Simulation summary

| Compound | Space group | Theory | Remark | ΔE<sub>f</sub> [eV atom⁻¹] |
|---|---|---|---|---|
| LaCoC<sub>2</sub> | P4/nmm, #129 | DFT-r2SCAN | - | -0.14 |
| Mo<sub>3</sub>S<sub>4</sub>Te<sub>2</sub> | P3m1, #156 | DFT (LDA) | doubtful: it includes the strain energy of another functional's geometry | -0.76 |
| Ir<sub>3</sub>Ni<sub>2</sub>GeSi<sub>4</sub> | Amm2, #38 | BLYP | doubtful: it includes the strain energy of another functional's geometry | -0.10 |
| TlAgMnSnI<sub>6</sub> | R3, #146 | WC | doubtful: it includes the strain energy of another functional's geometry | -0.51 |
| Cu<sub>6</sub>BiSn | P-6m2, #187 | DFT-r2SCAN | - | 0.13 |
| Mg2In2S3Te2 | P-3m1 | BEEF-vdW | - | -0.83 |
| InAl<sub>2</sub>GaP<sub>3</sub>Sb | Imm2, #44 | DFT-r2SCAN | - | -0.42 |
| Ba2NiP2 | I4/mmm | DFT-HSE06 | doubtful: it includes the strain energy of another functional's geometry | -0.86 |
| CaP4 | P21/c | DFT-HSE06 | - | -0.56 |
| Ga5PAs4 | R-3m | DFT-HSE06 | doubtful: it includes the strain energy of another functional's geometry | -0.03 |
| KIrS<sub>2</sub> | P6<sub>3</sub>/mmc, #194 | DFT-HSE06 | - | -0.88 |
| MoAlF<sub>6</sub> | Fm-3m, #225 | DFT-HSE06 | doubtful: it includes the strain energy of another functional's geometry | -3.14 |